Computed values

Calculations on InSc<sub>2</sub>Mg (Fm-3m) with SCAN yield a mean density of states in a window of roughly ±0.2 eV centred on E<sub>F</sub> of 0.827 states/eV per atom and an average Fermi velocity of 2.553 10⁵ m/s.

With optB86b-vdW, we obtain for SnSi<sub>2</sub> (Imma) (P = 1 GPa) a mean density of states in a window of roughly ±0.2 eV centred on E<sub>F</sub> of 0.115 states/eV per atom.

With DFT-PBEsol, we obtain for FeTi<sub>3</sub> (Immm) a mean density of states in a window of roughly ±0.2 eV centred on E<sub>F</sub> of 1.075 states/eV per atom, an average Fermi velocity of 2.425 10⁵ m/s, a polycrystalline shear modulus in the Voigt-Reuss-Hill approximation of 69.02 GPa, a VRH Young's modulus of 179.1 GPa, a VRH Poisson's ratio of 0.298 and a longitudinal acoustic velocity (polycrystalline average) of 6.450 km s⁻¹.

Calculations on Au<sub>4</sub>Ti (I4/m) with mBEEF (remark: doubtful: the average over energy may be far from the value at the Fermi level itself, and can even change the other way) yield a mean density of states in a window of roughly ±0.2 eV centred on E<sub>F</sub> of 0.576 states/eV per atom.

Calculations on GeSi<sub>3</sub> (Cc) (-3% [100] uniaxial strain) with DFT-r2SCAN yield a mean density of states in a window of roughly ±0.2 eV centred on E<sub>F</sub> of 0.090 states/eV per atom, a strain energy of 8.996 meV/atom and an applied uniaxial stress (σ > 0 for tension) of -5.061 GPa.

Calculations on Ga<sub>2</sub>Ag<sub>2</sub>Sc (I4/mmm) with DFT-HSE06 yield a mean density of states in a window of roughly ±0.2 eV centred on E<sub>F</sub> of 0.493 states/eV per atom.

With DFT-r2SCAN, we obtain for Si<sub>2</sub>GeAl (Cm) a mean density of states in a window of roughly ±0.2 eV centred on E<sub>F</sub> of 0.276 states/eV per atom, an average Fermi velocity of 9.499 10⁵ m/s, an isotropically averaged Drude plasma energy of 7.051 eV and an orientation-averaged ρλ product of 11.48 10⁻¹⁶ Ω m².

Calculations on Cu<sub>4</sub>TiAgPt<sub>4</sub> (Pmmm) ((100) in-plane biaxial strain of -1.5%) with DFT-HSE06 yield a mean density of states in a window of roughly ±0.2 eV centred on E<sub>F</sub> of 0.296 states/eV per atom, a strain energy of 3.984 meV/atom and a ⟨σ<sub>∥</sub>⟩ (tension positive) of -2.778 GPa.

Calculations on AuMoNb<sub>2</sub> (Fm-3m) with r2SCAN-L yield a mean density of states in a window of roughly ±0.2 eV centred on E<sub>F</sub> of 1.007 states/eV per atom and an average Fermi velocity of 3.260 10⁵ m/s.

With HISS+SOC, we obtain for Al<sub>3</sub>RhCu<sub>2</sub> (Cmmm) a mean density of states in a window of roughly ±0.2 eV centred on E<sub>F</sub> of 0.152 states/eV per atom.

Calculations on WTaGe<sub>2</sub>Si<sub>2</sub> (Cmmm) with DFT-PBEsol yield a mean density of states in a window of roughly ±0.2 eV centred on E<sub>F</sub> of 0.249 states/eV per atom, a polycrystalline shear modulus in the Voigt-Reuss-Hill approximation of 160.3 GPa, a VRH Young's modulus of 377.3 GPa, an isotropically averaged Drude plasma energy of 4.380 eV, an orientation-averaged ρλ product of 17.44 10⁻¹⁶ Ω m² and a VRH Poisson's ratio of 0.177.

With DFT (LDA), we obtain for Y<sub>5</sub>B (R-3m) (remark: doubtful: the average over energy may be far from the value at the Fermi level itself, and can even change the other way) a mean density of states in a window of roughly ±0.2 eV centred on E<sub>F</sub> of 1.351 states/eV per atom.

With AM05+SOC, we obtain for Ni<sub>2</sub>LaSi<sub>2</sub> (I4/mmm) a mean density of states in a window of roughly ±0.2 eV centred on E<sub>F</sub> of 0.799 states/eV per atom.

Calculations on TiCd2 (P6/mmm) with DFT-r2SCAN yield a mean density of states in a window of roughly ±0.2 eV centred on E<sub>F</sub> of 0.981 states/eV per atom, an average Fermi velocity of 2.586 10⁵ m/s, a spin polarization near the Fermi level of 52.44 % and a largest local spin magnetic moment μ<sub>spin</sub> of 1.074 Bohr magnetons.

With vdW-DF-cx, we obtain for AgIrSc<sub>2</sub> (Fm-3m) (using the Sc<sub>2</sub>IrCu cell parameters) a mean density of states in a window of roughly ±0.2 eV centred on E<sub>F</sub> of 0.581 states/eV per atom and an average Fermi velocity of 4.846 10⁵ m/s.

Calculations on ZnCu<sub>2</sub>Pd<sub>2</sub> (I4/mmm) (using the Pd<sub>2</sub>Au<sub>2</sub>Zn cell parameters) with DFT-PBEsol yield a mean density of states in a window of roughly ±0.2 eV centred on E<sub>F</sub> of 0.333 states/eV per atom.

With DFT-PBEsol, we obtain for GaLi<sub>3</sub> (Fm-3m) a mean density of states in a window of roughly ±0.2 eV centred on E<sub>F</sub> of 0.393 states/eV per atom and an average Fermi velocity of 8.130 10⁵ m/s.

Calculations on NiIrBa<sub>2</sub> (R3m) with HSE06+D3(BJ) yield a mean density of states in a window of roughly ±0.2 eV centred on E<sub>F</sub> of 0.364 states/eV per atom, a spin polarization near the Fermi level of 28.32 % and a largest local spin magnetic moment μ<sub>spin</sub> of 0.101 Bohr magnetons.

Calculations on NdRhIn2 (No. 63) with DFT-PBEsol yield a mean density of states in a window of roughly ±0.2 eV centred on E<sub>F</sub> of 1.540 states/eV per atom, a spin polarization near the Fermi level of 74.76 % and a largest local spin magnetic moment μ<sub>spin</sub> of 3.186 Bohr magnetons.

Calculations on V4Ni (C2/m) (-3% biaxial strain in the (001) plane) with DFT (LDA) yield a mean density of states in a window of roughly ±0.2 eV centred on E<sub>F</sub> of 1.301 states/eV per atom.

Calculations on Ti4BN3 (Pm-3m) (on the lattice of Hf4BN3) with DFT-PBEsol yield a mean density of states in a window of roughly ±0.2 eV centred on E<sub>F</sub> of 0.460 states/eV per atom.

Calculations on NbTiCAs (P6<sub>3</sub>mc) with r2SCAN+SOC yield a mean density of states in a window of roughly ±0.2 eV centred on E<sub>F</sub> of 0.223 states/eV per atom.

With DFT (LDA), we obtain for Zr<sub>3</sub>Se<sub>4</sub>Te<sub>2</sub> (P-3m1) a mean density of states in a window of roughly ±0.2 eV centred on E<sub>F</sub> of 0.233 states/eV per atom.

Calculations on Ru<sub>2</sub>TiY (P4/mmm) with vdW-DF-cx yield a mean density of states in a window of roughly ±0.2 eV centred on E<sub>F</sub> of 0.465 states/eV per atom and an average Fermi velocity of 6.052 10⁵ m/s.